1. ferroelectric orthorhombic hafnium(IV) oxide, Ti substitutional on Hf, net spin 1 μB at charge -1 and 2 μB at charge -2: DD-r2SCAN (−/2−) charge transition level above the VBM 5.51 eV, (−/2−) charge transition level below the CBM 1.36 eV
2. reaction SiCH3* → CH3* + Si* on Si-terminated hexagonal MoSi2(10-11): rev-vdW-DF2 breaking C-Si bond distance at the TS 2.20 Å, abs(ν_imag) at the TS, rigid slab 241 cm⁻¹, Bader charge on the adsorbate in the transition state (net) -0.19 e, zero-point vibrational energy correction to the forward reaction barrier -0.04 eV
3. dissociative electron attachment to gas-phase GeFI₃ yielding F⁻ and GeI₃: ωB97M-V//ωB97X-D3(BJ) (remark: not checked against measurements) thermodynamic threshold (T = 0 K) 1.44 eV
4. 180° domain wall on the (21-30) plane in wurtzite GaN, an IDB* with a kink every 2½ cells, whose step moves those kinks, at -3% biaxial strain across the polar axis: HSE06 on r2SCAN+rVV10 geometries (remark: not checked against measurements; small changes of the gap are unreliable) theoretical band gap Eg (of a single domain, on the supercell's k-mesh) 3.33 eV, theoretical band gap Eg (with the walls, on the supercell's k-mesh) 3.42 eV, valence band edge relative to the single-domain value -0.03 eV, conduction band edge relative to a single domain's 0.07 eV
5. 4H-carborundum (P6₃mc, hexagonal), Fe substitutional on Si, 4H polytype, charge +1, spin 3/2, on the hexagonal site of Si, about C3v symmetry, nucleus: Fe with 4 C at 1.94 to 1.95 Å, part of the defect and with the most spin: DFT-HSE06 (remark: the ground state is unsure) N↑ − N↓ in the atom's Voronoi cell 3.291 electrons, Ns↑ − Ns↓ in the atom's PAW sphere 0.024 electrons, spin-up minus spin-down p occupation in the atom's PAW sphere 0.038 electrons, d-orbital spin population in the atom's PAW sphere 3.120 electrons
6. near-interface Si dangling bond with three C back-bonds at SiO₂ on both polar faces of 4H-SiC, in model 2, 0.7 Å into the 4H-SiC from interface 1, the Si face, (0001), of 4H-SiC against SiO2, total charge 0, reaction: Si• + H2 → Si-H + H: HISS (remark: one path at one site in one model; the same calculation in HSE06 missed its lab check) initial-state energy on the reaction path, measured from the bare neutral dangling bond and isolated H₂ 0.49 eV, ΔETS vs. DB⁰ + H₂(g) 1.09 eV, FS energy referenced to the separated reactants, neutral dangling bond and gas-phase H₂ 0.99 eV, reaction energy referenced to isolated reactants, with the products fully separated 0.69 eV
7. Si-N bond scission by aqueous H₃PO₄ in SiF₃-NH₂ (a model cluster for Si3N4), 3 further explicit waters, etchant at 1 mol/L, associative path: ωB97M-V/C-PCM//B3LYP-D4 (remark: this method missed its lab check; another path, with a much lower barrier, may be taken instead; ωB97M-V's Si-N barriers are far below those from measured etch rates) Gibbs energy of activation at 25 °C taken as the largest increase from the reactants or any preceding minimum 67.4 kJ/mol, log₁₀(k_TST/s⁻¹) per bond (25 °C, [etchant] = 1 M) 1.0
8. amorphous indium gallium zinc oxide with an atomic ratio of In:Ga:Zn = 1:3:2, O atom (bonded to 3 In and 1 Zn; 3.78 Å from the defect) at interstitial H (charge -1; as H on metal; nearest metals Zn at 1.8 Å, In at 1.9 Å, Ga at 2.7 Å, In at 3.2 Å and Ga at 3.2 Å): LAK on r2SCAN geometries (remark: such values missed their lab check; a learned potential made the glass; usually not the lowest form at this charge) electric quadrupole coupling constant C_Q of the O-17 nucleus 2.37 MHz
9. H-transfer step from adsorbed CH₂C(O)CHCO to the Co(0001) surface, CH₂C(O)CHCO* → CHC(O)CHCO* + H*: r2SCAN+rVV10//rev-vdW-DF2 (remark: the same calculation in rev-vdW-DF2 missed its lab check) ETS − EIS, with the adsorbed reactant as initial state 1.13 eV
10. NF₃ on hydroxylated h-La₂O₃(0001) (10.0 OH/nm²), coverage 0.83 per nm², intact: rev-vdW-DF2//r2SCAN+rVV10 (remark: not checked against measurements; one of several forms of this termination; the surface is metastable, as it has a lower form; at best metastable, as a reacted form is lower in r2SCAN+rVV10) energy of adsorption, negative when adsorption is favorable -0.20 eV
11. the gas-phase reaction Fe(CO)4(PH3) → Fe(CO)4 + PH3: a collision-limit estimate on r2SCAN-D4//PBE0-D3(BJ) (remark: not checked against measurements; a ground state's spin is unsure) log10 of an upper bound on the high-pressure rate constant in s⁻¹ at 200 °C 2.8, log10 of an upper bound on the high-pressure rate constant in s⁻¹ at 300 °C 5.7, log10 of an upper bound on the high-pressure rate constant in s⁻¹ at 400 °C 7.7
12. Ge on Mo's site in free-standing monolayer 2H-MoS2: DFT-HSE06 (remark: such sites, shapes and spins missed their lab check) QB(Ge) at q = -1 1.41 e, overall spin moment when the charge is -2 0.0 μ_B, dNN(Ge–S), q = -2 2.39 Å, QB(Ge) at q = -2 1.44 e
13. a shorted capacitor of tetragonal (P4mm) PbTiO3 (001) between Pt(001) electrodes, 17 cation planes thick, ending in TiO2, fcc Pt strained to fit the film, abrupt single-domain model, with Sn in place of all the outermost cations at its top interface: PBEsol with a finer k-mesh on r2SCAN+rVV10 geometries (remark: not checked against measurements) energy difference between the two polarisation directions (upward minus downward) -1.94 J/m²
14. gas-phase reaction PH2Ph → PH + C6H6: ωB97M(2)//PBE0-D3(BJ) (remark: not checked against measurements; a structure keeps a stray imaginary mode) enthalpy of reaction at 298 K 198.3 kJ/mol
15. electron-induced dipolar dissociation of gaseous HfHF into F⁻ and HfH⁺: ωB97M-V//ωB97X-D3(BJ) (remark: not checked against measurements; spin-contaminated) thermodynamic threshold (T = 0 K) 10.19 eV
16. gaseous HfCl4⁺, doublet, cation of: hafnium tetrachloride: ωB97X-D3(BJ) Hirshfeld charge on Hf 0.85 e, least positive Hirshfeld charge at a single Cl center -0.05 e, maximum Hirshfeld atomic charge q_max(Cl) 0.13 e, Hirshfeld ρs(Hf) -0.01, lowest Hirshfeld atomic spin density among the Cl atoms 0.00, maximum Hirshfeld spin population on a single Cl atom 0.50